Computed values

| Compound | Space group | System | Theory | Remark | Result |
|---|---|---|---|---|---|
| monoclinic Al₃Ir₂Ca₂(001) | C2/m | film 12.8 angstroms in thickness | r²SCAN | - | workfunction 3.71 eV |
| monoclinic InBa₂Te₄ | P2₁/m | point defect Y_Ba (11-fold site), 1 in every 8 substituted | r²SCAN | doubtful: the cells may differ in a second way, such as a distortion that only some of them made, so their differences needn't come from the stated change | near-Fermi-level density of states (DOS, window half-width ≈ 0.4 eV) 0.127 states/eV per atom |
| rhombohedral NbZr₃S₈ | R3̄m | 2D sheet, 1L | MACE-MPA-0 (machine-learned potential) | doubtful: it includes the strain energy of another functional's geometry | heat of formation -1.36 eV per atom |
| cubic AgFr₂F₆ | Fm3̄m | point defect V_Ag⁰, 36-atom cell, chemical potentials of the pure elements | GGA-PBEsol | - | ΔEf 6.59 eV |
| orthorhombic GaCuZr | Imm2 | point defect V_Cu⁰, periodic cell with 24 atoms | r²SCAN | - | near-Fermi-level density of states (DOS, window half-width ≈ 0.4 eV) 0.621 states/eV per atom |
| trigonal Sn₂Pd₆P | P31m | point defect Cᵢ⁰, periodic cell with 27 atoms | HISS | - | near-Fermi-level density of states (DOS, window half-width ≈ 0.4 eV) 0.262 states/eV per atom |
| Cu2In2Sb | C2/m | (100) surface, 12.9 Å film | HSE | - | calculated electronic band gap 0.00 eV |
| orthorhombic Zn₄YCa | Immm | point defect Yᵢ⁰, periodic cell with 24 atoms | GGA-PBEsol | - | near-Fermi-level density of states (DOS, window half-width ≈ 0.4 eV) 0.647 states/eV per atom |